Computed values

DD-PBE0 on HSE06 geometries predicts that N on C's site next to a vacancy of Si in 4H-SiC (P63mc) (4H polytype, charge -2, spin 1/2, on the hexagonal site of C and the quasi-cubic site of Si, about C1 symmetry) has a total spin population on the C atoms of 0.93 electrons, a total spin population on the N atoms of 0.01 electrons and a total spin population on the Si atoms of 0.06 electrons.